DFT results

We ran HSE06 on substitutional Co on the Sr site in cubic STO (No. 221) and found that its distance from the Co atom to its nearest neighbour, O (charge +3) is 1.78 Å, its displacement of the Co atom from the lattice site (charge +3) is 1.18 Å, its distance from the Co atom to its nearest neighbour, O (charge +2) is 1.79 Å, its displacement of the Co atom from the lattice site (charge +2) is 1.17 Å, its distance from the Co atom to its nearest neighbour, O (charge 0) is 2.02 Å and its displacement of the Co atom from the lattice site (charge 0) is 0.96 Å.